First-principles data

Within HSE06 hybrid DFT, CdZn5STe5 (space group Cm) is found to have a max. Γ phonon freq. (computed cell) of 286.1 1/cm.
Within DFT (PBEsol), Au2In2S3Se (space group C2) is found to have a min. optical phonon freq. at Γ (imag. as negative) of 43.26 1/cm.
W2IrCuAl2 (space group F222) was studied in DFT (PBEsol) (remark: without LO-TO splitting), where its highest optical phonon frequency at Γ equals 377 1/cm.
Within SOGGA11, ReNbB2 (space group Amm2) is found to have a D(E) averaged from about 0.2 eV below to about 0.2 eV above E_F of 0.444 states/eV per atom and a ⟨v_F⟩ of 5.631 10⁵ m/s.
Sc4InN2S (space group P-6m2) (keeping the Sc4InC2S lattice) was studied in DFT-LDA, where its D(E) averaged from about 0.2 eV below to about 0.2 eV above E_F equals 0.500 states/eV per atom.
Within r²SCAN+SOC, CaPtAs2O8 (space group C2/m) (-1% biaxial strain parallel to (001)) is found to have an atomic volume of 12.9 A^3/atom.
Within DFT (PBEsol), ordered Si0.5Ge0.125Sn0.375 (space group Pmm2) (+0.8% biaxial strain parallel to (010)) (remark: without LO-TO splitting) is found to have a highest optical phonon frequency at Γ of 423 1/cm.
Ba2Au3Ga (space group Pmm2) was studied in r2SCAN meta-GGA, where its θ_D^el equals 151.0 K.
Within r²SCAN+rVV10, B4P3N (space group Imm2) (remark: doubtful: the cell and its end members may not have kept one structure) is found to have a mixing energy relative to BN and BP in the Fmm2 structure of 188.8 meV atom⁻¹.
Si2SnGe (space group Cc) was studied in DFT-LDA, where its atomic volume equals 23.0 A^3/atom.
ordered GaAs0.5Sb0.5 (space group P3m1) (uniaxial strain ε = +1.2% along [11-20]) was studied in r2SCAN meta-GGA, where its mean transverse strain ε_trans equals -0.293 %.
delafossite PdCoO2 (+0.8% biaxial strain parallel to (10-10)) was studied in r2SCAN meta-GGA, where its D(E) averaged from about 0.2 eV below to about 0.2 eV above E_F equals 0.129 states/eV per atom, its total energy per atom referenced to zero strain equals 1.908 meV atom⁻¹ and its average in-plane stress (tensile positive) equals 3.782 GPa.
ordered Mg0.5Cd0.5O (space group R3m) was studied in DFT (PBEsol) (remark: without LO-TO splitting), where its highest optical phonon frequency at Γ equals 556 1/cm.
Zr4BN3 (space group Pm-3m) was studied in DFT (PBEsol), where its isotropic Poisson ratio (VRH) equals 0.232, its speed of sound (longitudinal, polycrystalline) equals 8.005 km/s, its shear sound speed (polycrystalline) equals 4.730 km/s and its θ_D^el equals 675.2 K.
Within DFT (PBEsol), TiPtAu (space group P4/nmm) is found to have a bulk modulus of 200 GPa.
Within SCAN, Cs2K2OBr2 (space group I4/mmm) is found to have a ΔE_f of -1.75 eV per atom.
WOCl4 (space group P-1) was studied in HSE06+D3(BJ), where its theoretical band-gap energy equals 2.95 eV.
BaAgZn2 (space group R3m) was studied in r2SCAN meta-GGA, where its in-plane ρλ product equals 11.83 10⁻¹⁶ Ω m² and its ρλ along the c-axis equals 39.48 10⁻¹⁶ Ω m².
Ti3GaB (space group Pm-3m) was studied in HSE12, where its bulk modulus equals 150 GPa.
ZrCu2Ni2Ga (space group Imm2) was studied in PET-OMat-S (machine-learned potential), where its min. optical phonon freq. at Γ (imag. as negative) equals 53.77 1/cm.
CaCu2Au3 (space group P6/mmm) (keeping the CaCu2Zn3 lattice) was studied in r2SCAN meta-GGA, where its D(E) averaged from about 0.2 eV below to about 0.2 eV above E_F equals 0.291 states/eV per atom, its intraband plasma frequency ω_p (isotropic average) equals 5.974 eV, its unscreened plasma energy in the basal plane equals 4.978 eV, its intraband plasma frequency ω_p (E ∥ c) equals 7.583 eV, its direction-averaged ρλ equals 12.04 10⁻¹⁶ Ω m² and its in-plane ρλ product equals 16.02 10⁻¹⁶ Ω m².
HfTaSi (space group P4/nmm) was studied in HSE06 hybrid DFT, where its D(E) averaged from about 0.4 eV below to about 0.4 eV above E_F equals 0.314 states/eV per atom.
ordered Mg0.2Cd0.8Se0.8S0.2 (space group P1) was studied in vdW-DF3-opt2, where its mixing energy relative to MgCd4S5 and MgCd4Se5 in the I-4 structure equals 0.568 meV atom⁻¹.
Within WC, Ca2AgAu (space group Fm-3m) is found to have a theoretical band-gap energy of 0.00 eV.
Within PET-OMAD-S (machine-learned potential), CuGaSeS (space group Cc) is found to have a modulus of rigidity (Hill average) of 30.15 GPa, an aggregate Young's modulus Y (VRH) of 79.69 GPa, a max. Γ phonon freq. (computed cell) of 331.2 1/cm, a mixing energy relative to CuGaSe2 and CuGaS2 in the I-42d structure of 3.921 meV atom⁻¹, an isotropic Poisson ratio (VRH) of 0.322 and a speed of sound (longitudinal, polycrystalline) of 4.731 km/s.
Within r2SCAN meta-GGA, Ta2Nb2CN (space group Pm) (keeping the Ta2V2CN lattice) is found to have a D(E) averaged from about 0.2 eV below to about 0.2 eV above E_F of 0.340 states/eV per atom, an intraband plasma frequency ω_p (isotropic average) of 5.660 eV and a direction-averaged ρλ of 10.81 10⁻¹⁶ Ω m².
Sr4PbTeSe4 (space group I4/m) was studied in r2SCAN meta-GGA, where its atomic volume equals 31.9 A^3/atom.
Within DFT (PBEsol), KN3 (space group P4/mmm) is found to have a CBM effective mass of 0.69 mₑ.
CsKMgSe2 (space group I-4m2) was studied in r²SCAN+rVV10, where its median of the energy distribution of optical transitions equals 5.595 eV.
Tl2Na2TiTe4 (space group C222) was studied in AM05, where its theoretical minimum direct energy gap equals 1.431 eV.
Within r²SCAN+D3(BJ)-ATM, Zr3Mo (space group Cmmm) (keeping the Ta3Mo lattice) is found to have a D(E) averaged from about 0.2 eV below to about 0.2 eV above E_F of 0.961 states/eV per atom.
KLiSe (space group P-6m2) was studied in RPA@r²SCAN, where its ΔE_f equals -1.35 eV per atom.